Simulation summary

We ran DFT-r2SCAN on a (110) film of CoPt2Cu (about 8 Å thick, with Ir for the outermost Co) and found that its DOS near EF (about ±0.2 eV) is 0.804 states/eV per atom, its spin polarization P close to the Fermi level is -33.98 % and its largest local spin magnetic moment μ_spin is 2.234 Bohr magnetons.
When the CdSiN2 (010) surface [Pna21] (16.7 Å film) is calculated with DFT-HSE06, the mean nearest-neighbour (NN) spacing is 1.847 angstrom, the film thickness measured between the outermost atomic centers is 15.70 angstrom and the minimum nearest-neighbour distance is 1.648 angstrom.